Calculated properties

## Ge2 Si1 Sn1 (Pna2₁, orthorhombic)
DFT-HSE06 results
calculated direct band gap: 0.92 eV
calculated fundamental gap including spin–orbit effects: 0.81 eV

## B2 C2 Th1 (P4/mbm, tetragonal), (111) surface plane
DFT-r2SCAN results
work function Φ: 2.85 eV

## Be1 Ca7 Mn8 O48 Te8 (P1, triclinic), (101) surface plane
r2SCAN+U results
remark: may be polar
surface energy per unit area: 1.07 J/m^2

## O48 Pd1 Ta16 Zn7 (Cmmm, orthorhombic)
r2SCANh results
density ρ: 8.50 g/cc

## CdSiAsP (I212121)
r2SCAN+rVV10 results
total magnetic moment per atom: 0.00 Bohr magnetons per atom

## Ba2 H4 Li1 Lu1 O2 (P4/mmm, tetragonal)
DFT-r2SCAN results
formation energy per atom: -1.62 eV/atom

## Cs1 Mo2 Rb1 Sb3 Se3 Tc3 W1 (P2₁/m, monoclinic)
DFT-HSE06 results
calculated direct band gap: 0.46 eV

## Al1 In1 O3 (R3m, rhombohedral), (112̄0) surface plane
DFT-r2SCAN results
surface energy per unit area: 1.45 J/m^2

## Cd2Zn2PSe2Br (Pc), Li on Zn's site
derived from HSE06, and from the study of a defect (r2SCAN+rVV10, against HSE06's band edges, with one trapped carrier's self-interaction removed) results
ΔE between dopant acceptor level E_A and nearest band edge: 0.80 eV

## F35 Li6 Nb5 O1 W1 (P1, triclinic), (001) surface plane
band alignment in G0W0 (on r2SCAN's bands) results
remark: from the mean of two unlike faces
G0W0 ionization potential: 12.01 eV
EA (G0W0, most stable surface): 4.30 eV

## orthorhombic calcium titanium oxide, point defect Hᵢ
r2SCAN, against HSE06's band edges results
H⁺ interstitial formation energy at the top of the valence band (chemical potential from H₂ gas): -1.75 eV

## O6 Ru2 Ta1 (Cmmm, orthorhombic)
DFT-r2SCAN results
formation energy per atom: -1.84 eV/atom

## Hg2 Ra9 Se9 (I4/mmm, tetragonal)
r2SCAN+rVV10 results
shear modulus: 16 GPa
modulus of elasticity: 42 GPa

## Ge1 Si7 (R3̄m, rhombohedral)
DFT-r2SCAN results
shear modulus: 67 GPa
modulus of elasticity: 163 GPa

## Sr12Ge3SiO8 (I23)
DFT-r2SCAN results
density ρ: 4.44 g/cc
formation energy with respect to competing phases: 27 meV/atom
cohesive energy: 4.71 eV/atom

## Cu18 Ga8 Gd1 In9 O36 (P1, triclinic)
DFT-r2SCAN results
density ρ: 6.40 g/cc
formation energy with respect to competing phases: 49 meV/atom
cohesive energy: 4.51 eV/atom

## Al2 N1 Ti6 (I4/mmm, tetragonal), point defect V_{N}×
DFT-r2SCAN results
ΔM_tot per vacancy: 1.64 μ_B

## Li2Ca6NiCu3As6 (P-62m), (11-22) surface, no spin
r2SCAN+rVV10 results
surface energy per unit area: 1.05 J/m^2

## Al3 Ge2 (P4₁32, cubic)
DFT-r2SCAN results
formation energy per atom: 0.30 eV/atom

## Ag3 O4 Sb1 (P4₁22, tetragonal), (111) surface plane
DFT-r2SCAN results
surface energy per unit area: 0.73 J/m^2

## Cu3 Mn2 Pt2 (C2/m, monoclinic), (311̄) surface plane
PET-MAD, on structures that it relaxed and DFT didn't results
remark: on (31−1), next to Cu and Mn
E_ads(dissociated H₂, adjacent fragments, MLIP//MLIP): -1.58 eV

## GeWO4 (C2/m)
r2SCAN+rVV10 results
density ρ: 8.75 g/cc
cohesive energy: 5.98 eV/atom

## Al1 N1 Y2 (Cmcm, orthorhombic)
DFT-r2SCAN results
density ρ: 4.68 g/cc
formation energy with respect to competing phases: 113 meV/atom
cohesive energy: 5.29 eV/atom
electronic density of states at the Fermi level N(E_F): 0.35 per eV per atom

## Ba1 Bi1 Li1 Se1 Sr1 (P6₃mc, hexagonal)
DFT-r2SCAN results
electronic dielectric permittivity ε_el (r2SCAN meta-GGA): 7.11

## silicon(IV) selenide (P3̄m1, trigonal)
r2SCAN+rVV10 results
total magnetic moment per atom: 0.00 Bohr magnetons per atom

## Ag3 Al2 Hg1 (P6̄m2, hexagonal), (101̄0) surface plane
DFT-r2SCAN results
surface energy per unit area: 0.68 J/m^2

## RbGeBr3 (R3c)
HSE06+D3 results
calculated VBM–CBM gap: 1.54 eV
expt.: RbGeBr3 (perovskite): band gap = 2.74 eV

## Ni37Os2O40 (P1)
r2SCAN+U results
bulk modulus B_0: 207 GPa

## Ba1 I3 In1 (P6₃/m, hexagonal)
DFT-r2SCAN results
formation energy per atom: -1.47 eV/atom

## Ir2 Ni3 Pt2 (R3̄m, rhombohedral)
DFT-r2SCAN results
remark: the magnetic order is undecided
maximum local magnetic moment: 0.91 μ_B
magnetization: 0.00 T
Fermi-level spin polarization magnitude: 0.00 %
FM stabilisation energy against the most favourable competing order: -24 meV per magnetic atom

## WIrAl (F-43m), neutral Al vacancy
DFT-r2SCAN results
ΔM_tot per vacancy: 0.00 μ_B

## Sc3Mg8Al (P-3m1)
DFT-r2SCAN results
density ρ: 2.21 g/cc
formation energy with respect to competing phases: 35 meV/atom
cohesive energy: 2.52 eV/atom
electronic density of states at the Fermi level N(E_F): 0.55 per eV per atom